{"formula": "BeCd3S4", "sg": "P-43m", "case": "+1% biaxial (001) strain at constant perpendicular cell length", "xc": "r²SCAN", "computed VBM–CBM gap [eV]": 2.11}
{"formula": "ScCdNi4", "sg": "F-43m", "case": "uniaxial strain ∥ [001]: +1%", "xc": "r²SCAN", "wavenumber of the lowest-lying optical phonon at the Brillouin zone centre (negative if imaginary) [cm-1]": 133.2}
{"formula": "Zr2Ti2PbGa", "sg": "I4mm", "xc": "HSE06", "atomic volume [A^3/atom]": 20.1}
{"formula": "La2CdCuSi2", "sg": "P-6m2", "xc": "HSE06", "remark": "without LO-TO splitting", "ω_max(Γ) [cm-1]": 325}
{"formula": "chalcopyrite CdSiP2", "case": "uniaxially strained by +1.5% along [100], zero transverse strain", "xc": "r²SCAN", "computed VBM–CBM gap [eV]": 1.60, "observed": "unstrained CdSiP2 (chalcopyrite, I-42d): band gap 2.2 eV (298 K)"}
{"formula": "MgAgInSn", "sg": "Cm", "xc": "LDA", "density of electronic states g(E) within roughly 0.2 eV on either side of the Fermi level [states/eV per atom]": 0.337, "mean magnitude of the group velocity on the Fermi surface [10⁵ m/s]": 7.028}
{"formula": "Mg2Bi2S4BrCl", "sg": "Cm", "xc": "HSE06", "atomic volume [A^3/atom]": 23.6}
{"formula": "LaCuAlSi2", "sg": "I-4m2", "xc": "r²SCAN", "computed VBM–CBM gap [eV]": 0.00}
{"formula": "ZrTa2Rh9", "sg": "P-3m1", "case": "uniaxially strained by +2% along [11-20], zero transverse strain", "xc": "r²SCAN", "⟨d_NN⟩ [Å]": 2.725, "shortest bond length from Ta to its first coordination sphere [Å]": 2.723, "longest Ta–neighbour distance in the first coordination sphere [Å]": 2.802}
{"formula": "CsInO2", "sg": "R-3m", "xc": "r2SCAN+D4", "static ε_r": 13.3}
{"formula": "Ga2InNSbAs", "sg": "Cm", "xc": "vdW-DF3-opt2", "remark": "doubtful: it includes the strain energy of another functional's geometry", "mixing enthalpy with respect to Imm2 Ga2InNSb2 and Imm2 Ga2InNAs2 [meV per atom]": 14.29}
{"formula": "LaPdMnGe2", "sg": "I-4m2", "xc": "r²SCAN", "atomic volume [A^3/atom]": 19.6}